Simulation summary

In$_4$Al$_3$NSb$_6$ (R3m) / PET-OMat-S (machine-learned potential) / elastic constant C$_{44}$ 17.42 GPa / isotropic Poisson ratio (VRH) 0.389
WIrO4 (Cmmm), -1% biaxial strain in the (100) plane / LAK / near-Fermi-level density of states (DOS, window half-width ≈ 0.2 eV) 0.219 states/eV per atom
Hf4NiGaN2 (P-6m2) / DFT-r2SCAN / near-Fermi-level density of states (DOS, window half-width ≈ 0.2 eV) 0.597 states/eV per atom
UGeS (I4/mmm) / DFT-PBEsol / lowest zone-center optical phonon frequency (negative if imaginary) 80.82 cm-1